Crystal, Space group, Theory, Shortest distance from As to its first shell of neighbours [Å], Longest distance from As to its first shell of neighbours [Å]
As4Se5, "P2_1/m, #11", r²SCAN+D3(BJ), 2.387, 2.524
As2Se3, "C2/m, #12", r²SCAN+D3(BJ), 2.415, 2.843